Calculated properties

[r2SCAN] Zr at the coincidence interface of Cu(111) with N-terminated TiN(111), most stable site, one solute atom per 0.66 nm², matched at 4:3 surface cells, rotated by 30°, TiN strained by -2.4% and -2.4% (remark: an idealized interface, with no sites tried inside the TiN; the two sides sheared, so it depends on the coverage): smallest Zr-N spacing around the Zr solute = 2.09 Å, smallest Zr-Cu spacing around the Zr solute = 2.59 Å, q_Bader of the Zr solute = 1.94 e, Voronoi volume of the Zr solute = 11.6 Å3